tetragonal WNi2Al3 in P4/mmm, #123
functional: PET-OMat-S (machine-learned potential)
E_form: -0.40 eV per atom

IrRhZnAl in F-43m
functional: DFT (LDA)
E_form: -0.74 eV per atom

tetragonal BaRh2Sb2 in I4/mmm, #139
functional: DFT (PBEsol)
E_form: -0.67 eV per atom

monoclinic SrBa2PbTeSe3 in Pm, #6
functional: r2SCAN+rVV10
remark: doubtful: it includes the strain energy of another functional's geometry
E_form: -1.86 eV per atom

trigonal silver aluminum sulfide in P3m1, #156
functional: DFT (PBEsol)
E_form: -0.74 eV per atom

triclinic ZnInGaSe2STe in P1, #1
functional: r2SCAN+D3(BJ)
remark: doubtful: it includes the strain energy of another functional's geometry
E_form: -0.71 eV per atom

orthorhombic CaH4O2BrCl in Imm2, #44
functional: DFT (PBEsol)
E_form: -1.53 eV per atom

Nb2VSi2 in P4/mbm
functional: SevenNet-0 (machine-learned potential)
E_form: -0.61 eV per atom

TaVSi2P2 in P4mm
functional: PET-OMat-S (machine-learned potential)
E_form: -0.57 eV per atom

orthorhombic CuAuSn8 in C222, #21
functional: DFT (r2SCAN)
E_form: 0.08 eV per atom

rhombohedral HgSc4As4Se in R3m, #160
functional: PET-OMAD-S+D3(BJ) (machine-learned potential)
E_form: -0.65 eV per atom

RbH2I in Pmmn
functional: SCAN+rVV10
E_form: -0.91 eV per atom

orthorhombic Ba2MgInZn2Ga4 in C222, #21
functional: hybrid DFT (HSE06)
E_form: -0.40 eV per atom

NbMo2Se2Te4 in P-6m2
functional: DFT (r2SCAN)
remark: doubtful: it includes the strain energy of another functional's geometry
E_form: -0.52 eV per atom

tetragonal Zr2Sn in I4/mmm, #139
functional: PET-OMat-S (machine-learned potential)
E_form: -0.43 eV per atom

tetragonal MgBeGe2As4 in I-4, #82
functional: DFT (PBEsol)
E_form: -0.16 eV per atom

W5Fe in P4/mmm
functional: MACE-MPA-0 (machine-learned potential)
E_form: 0.09 eV per atom

rhombohedral MgLu2SnO6 in R-3, #148
functional: hybrid DFT (HSE06)
remark: doubtful: it includes the strain energy of another functional's geometry
E_form: -2.86 eV per atom

tetragonal Ca3BiBrCl2 in P4/mmm, #123
functional: hybrid DFT (HSE06)
E_form: -1.88 eV per atom

cubic Ba2LuPdO6 in Fm-3m, #225
functional: rev-vdW-DF2
remark: doubtful: it includes the strain energy of another functional's geometry
E_form: -2.42 eV per atom

hexagonal HfMoSe2Te2 in P-6m2, #187
functional: hybrid DFT (HSE06)
remark: doubtful: it includes the strain energy of another functional's geometry
E_form: -0.59 eV per atom

trigonal TiWAu in P-3m1, #164
functional: vdW-DF-cx
E_form: -0.08 eV per atom

Li2GaRhO4 in P2/m
functional: SevenNet-0 (machine-learned potential)
E_form: -1.62 eV per atom

monoclinic AgGaSeTe in Cc, #9
functional: hybrid DFT (HSE06)
E_form: -0.48 eV per atom